V + Rh system (two neutral atoms in free space), lowest electronic state found, relative to the separated-atom limit; scalar-relativistic r2SCAN (remark: not checked against measurements); interaction energy at a separation of 0.6 Å: 970.1 eV; interaction energy at a separation of 0.7 Å: 533.7 eV; interaction energy at a separation of 0.8 Å: 299.4 eV
alpha-quartz SiO2, hydrogen in an interstitial position paired with hafnium on the silicon site (H_i–Hf_Si), total magnetic moment 1 μB for q = 0 and 0 μB for q = -1, metastable configuration at q = -1; DD-r2SCAN (remark: one charge is never the lowest (negative U); such values missed their lab check); vertical emission energy for recombination of a conduction band electron with the defect in charge state 0: 2.18 eV; E_opt (vertical), electron photoionization to the conduction band from charge -1: 6.49 eV; vertical optical emission energy, defect to valence band, charge -1 before capture: 4.09 eV; vertical photoionization energy for hole emission from charge state 0: 8.40 eV
substitutional Ga at the Pt site 1.0 Å below the Si-terminated PtSi(011) surface, Ga relaxes to an off-site position, axes chosen so that b < a < c; r2SCAN+rVV10 on rescaled rev-vdW-DF2 geometries (remark: the same calculation in rev-vdW-DF2 missed its lab check on pure metals); substitution energy of Ga for Pt (Ga referenced to gas-phase GaH3 minus 3/2 H2, Pt to solid Pt): 0.01 eV; energy change on moving the impurity to this site from an equivalent site 4.0 Å below the surface: -1.20 eV
RuAl [Pm-3m], stretched along [100] with all other stress components relaxed to a constant 8 GPa hydrostatic pressure, stress and strain in excess of their hydrostatic values; r2SCAN; enthalpy per atom at 15% tensile strain relative to zero strain: 181.5 meV/atom; enthalpy per atom at 16.3% tensile strain relative to zero strain: 209.9 meV/atom; enthalpy per atom at 17.5% tensile strain relative to zero strain: 234.5 meV/atom; enthalpy per atom at 18.1% tensile strain relative to zero strain: 247.1 meV/atom; enthalpy per atom at 18.8% tensile strain relative to zero strain: 259.4 meV/atom; enthalpy per atom at 20% tensile strain relative to zero strain: 282.6 meV/atom
P + K system (two neutral atoms in free space), lowest electronic state found, relative to the separated-atom limit; scalar-relativistic CCSD(T) (remark: not checked against measurements; less sure, as one determinant describes the pair poorly); interaction energy at a separation of 0.15 Å: 10125.4 eV; interaction energy at a separation of 0.2 Å: 5813.5 eV
sub-stoichiometric tetragonal ZrO2 (P42/nmc) with 1.56% uncompensated vacancies on O sites, pseudomorphic to the polar phase's (111) plane biaxially strained by +2%, adopting its own minimum-energy orientation, Zr32O63 cell; r2SCAN (remark: not checked against measurements; the tetragonal cell is distorted, and is tetragonal only on average); theoretical VBM–CBM gap (counting any defect levels): 1.62 eV
monoclinic HfO2 [P2_1/c], rhenium on the hafnium site (Re_Hf), most favourable atomic arrangement for each defect charge; DD-r2SCAN (remark: the supercell may bias an open shell's anisotropy; not checked against measurements); P_min (q = +1, EF at VBM), lowest principal value of the elastic dipole tensor Pij (P > 0 for expansion): -10.1 eV; intermediate principal double-force moment of the defect (elastic dipole, positive = expansive), charge +1, Fermi level at the top of the valence band: -7.4 eV; largest principal elastic dipole component, q = +1, Fermi level referenced to and set at the VBM (positive sign for lattice dilation): -5.2 eV
Al [Fm-3m], [110] compression with full transverse and shear relaxation; r2SCAN; E (small strain): 117 GPa
reaction Rh(acac)(CO)2* → Rh(CH3C(O)CC(CH3)O)(CO)2* + H* on Al/Rh-terminated RhAl(110), acac: acetylacetonate; r2SCAN+rVV10//rev-vdW-DF2 (remark: the same calculation in rev-vdW-DF2 missed its lab check; further bonds break past the saddle); activation energy from the adsorbed reactant: 0.48 eV; transition-state level on the energy profile, with the gas-phase reactant as zero: -2.73 eV
the gas-phase ion-pair formation e⁻ + Zn(OH)(Me-amd) → Zn(OH)⁻ + Me-amd⁺ (rearranged) + e⁻, Me-amd: N,N'-dimethylacetamidinato; B2GP-PLYP-D3(BJ)//ωB97X-D3(BJ) (remark: not checked against measurements); 0 K thermochemical limit for the reaction: 10.34 eV
β-Si3N4 [P63/m], interstitial N, charge -2, spin 1/2, about C1 symmetry, nucleus: Si with 5 N at 1.76 to 1.86 Å, 1.76 Å from the atom with the most spin; PBEsol on HSE06 geometries (remark: this charge is never the stable one; the isotropic part lacks core polarization); Fermi-contact hyperfine coupling a for silicon-29: 21.0 MHz; ²⁹Si anisotropic hyperfine parameter b (with A∥ = a + 2b): -0.64 MHz
the gas-phase dissociative ionization e⁻ + Si(O)H → SiO⁺ + H + 2 e⁻; CCSD(T)//ωB97X-D3(BJ) (remark: not checked against measurements); 0 K thermochemical limit for the reaction: 12.44 eV
F on Te's site in free-standing monolayer 2H-MoTe2; r2SCAN+rVV10 (remark: not checked against measurements); ΔHf(q = 0) vs F2 gas and solid Te: -1.28 eV
the aqueous cleavage of the Si-Cl bond of SiH2(SiH3)-Cl (a cluster model of silicon after a halogen's etch) by water, 3 further explicit waters, in pure water, associative path; ωB97M-V/SMD//B3LYP-D4 (remark: this method missed its lab check; no saddle was found, so a constrained structure stands in for it); electronic energy of transition state 1 (silicon–oxygen bond formation) referenced to the infinitely separated reactants: -14.9 kJ mol⁻¹
polar o-phase (Pca21) Hf0.5Zr0.5O2 (110) film with 8 layers of metal ions and vacuum on both sides, polar axis c, Hf and Zr in alternate planes, with 1 × (3 O replaced by 2 N) on each face per 37 Å² cell; one-shot HSE06 on r2SCAN+rVV10 orbitals and geometries (remark: not checked against measurements); surface energy (mean of both faces, relative to the crystal and free NH3 and H2O at 0 K): 3.36 J m-2; E − E_ref (ref.: bulk monoclinic P21/c with isolated NH3 and H2O at 0 K): 1031.9 meV per cation; parent-crystal ΔE vs. bulk monoclinic (P21/c): 66.7 meV per cation; E_sub per 2 N replacing 3 O (bare film reference, NH3 source, H2O by-product, negative if favorable): 4.062 eV; ionization energy shift with respect to the bare film (referenced to the bulk band edge, average of both faces): -0.31 eV
4H-SiC [P63mc], vacancy of C next to a vacancy of Si, 4H polytype, charge -3, spin 1/2, on the hexagonal site of C and the quasi-cubic site of Si, about Cs symmetry; r2SCAN on HSE06 geometries; total carbon spin population: 0.26 electrons; total silicon spin population: 0.74 electrons
non-crystalline ZrO2, one He atom, site of lowest insertion energy in one supercell, nearest atom of the unperturbed glass 2.38 Å from its center, tightest contact He–O 2.41 Å; PBE0-D3(BJ) on r2SCAN+rVV10 geometries (remark: not checked against measurements; a learned potential made the glass); ΔE_sol (free gas → dissolved state, negative if exothermic): 0.16 eV
one extra H2O molecule (intact or dissociated into two OH groups) in amorphous In-Ga-Zn-O (In:Ga:Zn = 1:1:4), at a site beside a void where it rests at charge 0 as two hydroxyls, with O bonded to Zn at 1.97 Å, Zn at 1.98 Å, Zn at 2.00 Å, and O bonded to Zn at 1.88 Å, Zn at 2.10 Å, Ga at 2.14 Å; r2SCAN (remark: a learned potential made the glass; not checked against measurements, and a related check on crystals missed; one site in one model; includes a lasting rearrangement of the glass); E(2 OH) − E(intact molecule): -0.23 eV
the reaction AlH3(N(CH3)3)* → AlH2(N(CH3)3)* + H* on W(110); optB88-vdW//rev-vdW-DF2 (remark: this method puts whole depositions too far uphill); reaction energy with each species adsorbed separately: -0.09 eV
zincite (ZnO), vacancy on the Zn sublattice, -2 charge state, excluding phonon scattering by free carriers, isotropic average; PBEsol (partly with r2SCAN force constants) + T-matrix and Boltzmann transport (remark: the same calculation in r2SCAN missed its lab check on dopants that give free carriers; the defect's scattering is probably a little low; a lower structure may have been missed; this charge state may not be the stable one; rough, as an atom is too loosely held to be harmonic); defect density required to reduce the lattice thermal conductivity by 10% at 300 K: 6.1e+18 per cm³; defect density required to reduce the lattice thermal conductivity by 50% at 300 K: 8.2e+19 per cm³
P-O bond-breaking step in PSG wet etching by aqueous H3PO4 (cluster model PO(OH)2-OSi(OH)3), adduct-free direct pathway, 1 M etchant, 3 added explicit waters; ωB97M-V/SMD//B3LYP-D4 (remark: this method missed its lab check); Gibbs free energy of association of the separated reactants into the reactant complex at 25 °C: -8.0 kJ mol⁻¹; Gibbs energy of the transition state relative to the separated reactants (P-O forms, P-O breaks and H transfer, 25 °C): 145.0 kJ/mol; Gibbs free energy change from the separated reactants to the product complex at 25 °C: 12.7 kJ mol⁻¹
Al3Li [Pm-3m], lithium vacancy (V_Li); PBEsol + dilute-defect thermodynamics (remark: not checked against measurements; defects are too plentiful for the dilute model); low-T effective defect formation energy, E_f^eff, for the on-stoichiometry crystal: 0.66 eV
surface La vacancy on La-terminated Al2La(111) (C15 structure), bulk-terminated surface; RPBE (remark: not checked against measurements; another, rearranged cut of this plane is lower; this ideal face wouldn't be stable in equilibrium); effective formation energy with chemical potentials set by the stoichiometric bulk crystal at 300 °C: 0.08 eV
gaseous SiCl3(NiPr2), name: trichloro(diisopropylamino)silane; ωB97M-V without VV10//ωB97X-D3(BJ) (remark: not checked against measurements); static electronic polarizability (αxx + αyy + αzz)/3: 21.3 Å^3
PdCd [P4/mmm]; r2SCAN + Boltzmann transport with electron-phonon scattering (remark: this method missed its lab check on Hall coefficients for a constant mean free path; the functionals disagree on the Hall coefficient's sign); ordinary Hall effect (OHE) coefficient in a weak a-axis magnetic field at 295 K (negative for electrons): -0.372 ×10⁻¹⁰ m³/C; low-field ordinary Hall coeff. (295 K, B ∥ c, n-type negative): 0.714 ×10⁻¹⁰ m³/C; direction-averaged ordinary low-field Hall coefficient RH at 295 K (negative for electrons): -0.010 ×10⁻¹⁰ m³/C
CH3CH(CH3)O* → CH3C(CH3)O* + H* on Rh(111); optB88-vdW//rev-vdW-DF2 (remark: not checked against measurements); reaction energy with each species adsorbed separately: -0.01 eV
breakup of the free negative ion SnClBr⁻ into SnBr and Cl⁻ fragments; ωB97M-V//ωB97X-D3(BJ) (remark: not checked against measurements); dissociation energy D_0: 1.96 eV
Hf(N(CH3)2)2(NH2) adsorbed on Hf/N-terminated HfN(100); rev-vdW-DF2 (remark: the program warned about an electronic state); net charge of the adsorbed species by Bader analysis: -0.48 e; change in work function due to adsorption of one adsorbate per 1.03 nm²: -0.29 eV; wavenumber of the stiffest harmonic adsorbate mode: 3405 cm-1
amorphous indium gallium zinc oxide with an atomic ratio of In:Ga:Zn = 1:1:2, O atom (neighbours Ga at 1.82 Å (which has 3 O), Zn at 1.87 Å (4 O), Zn at 1.95 Å (4 O); 3.23 Å from the defect) at an O vacancy holding one H (charge 0; as H on metal; the missing O was bonded to 1 Ga and 3 Zn; nearest metals Zn at 1.8 Å, Ga at 1.8 Å, Zn at 2.9 Å, Zn at 3.4 Å and Zn at 3.4 Å); r2SCAN (remark: a learned potential made the glass; this form is never the stable one in HSE06); site-projected s spin magnetisation (PAW sphere): 0.006 electrons; np↑ − np↓ within the atomic PAW sphere: 0.091 electrons
P21/c monoclinic HfO2 with 12.5% Al and 6.25% Si cation-site substitution and 3.12% compensating O-site vacancies, zero external stress, random alloy modelled by one Hf26Al4Si2O62 SQS; HSE06; tr(ε^S)/3 (static, relative): 16.5; smallest eigenvalue of the static εr tensor at zero strain change: 14.9; middle principal static relative permittivity at fixed strain: 16.9; largest principal static dielectric constant at fixed strain: 17.6
Ti2N [P4_2/mnm], ruthenium on the nitrogen site (Ru_N); r2SCAN; local magnetic moment on Ru: 0.0 μ_B; Ω_rel: 19.7 Å^3; minimum Ru-Ti distance: 2.27 Å
t-HfO2:Ca (P42/nmc) with 3.12% Ca on the cation sublattice and 1.56% charge-compensating V_O on the O sublattice, in-plane lattice fixed to the polar phase's (111) plane at 0% biaxial strain, most stable orientation of this phase, one Hf31CaO63 special quasirandom structure; HSE06 on r2SCAN+rVV10 geometries (remark: not checked against measurements; the tetragonal cell is distorted, and is tetragonal only on average); theoretical VBM–CBM gap (counting any defect levels): 5.80 eV